Simulation summary

Compound  Symmetry  Case  Functional  Remark  ⁶⁹Ga isotropic hyperfine coupling [MHz]  ⁶⁹Ga anisotropic hyperfine parameter b (A∥ = a + 2b) [MHz]
β-Ga2O3  #12  Ca substituting for Ga (Ca_{Ga}), charge 0, spin 1/2, on the Ga site with 6 O at a mean 2.00 Å, about C1 symmetry, nucleus: Ga with 6 O at 1.94 to 2.08 Å, 4.41 Å from the atom with the most spin  DD-PBE0 on HSE06 geometries  the isotropic part lacks core polarization  -7.68  0.68
hexagonal GaN  -  Mg–Zn defect pair (Mg_{Ga}–Zn_{Ga}), charge -1, spin 1/2, about C1 symmetry, nucleus: Ga with 4 N at 1.92 to 1.96 Å, 3.64 Å from the atom with the most spin  r²SCAN on HSE06 geometries  the isotropic part lacks core polarization; in a test radical the isotropic part was over 25% off the all-electron value  -28.4  0.61
alpha-quartz O2Si  -  Ga–Na defect pair (Ga_{Si}–Na_{i}), charge +1, spin 1/2, about C1 symmetry, nucleus: Ga with 4 O at 1.75 to 1.97 Å, part of the defect, 1.97 Å from the atom with the most spin  r²SCAN on HSE06 geometries  HSE06, which gave the structure, may spread the hole too far; the isotropic part lacks core polarization; in a test radical the isotropic part was over 25% off the all-electron value  -63.9  -1.58
4H-SiC  P63mc  C on Si's site next to Ga on Si's site, 4H polytype, charge 0, spin 1/2, on the hexagonal site of Si and the quasi-cubic site of Si, about Cs symmetry, nucleus: Ga with 4 C at 1.97 to 2.20 Å, part of the defect, 2.2 Å from the atom with the most spin  PBEsol on HSE06 geometries  the isotropic part lacks core polarization  -60.3  23.3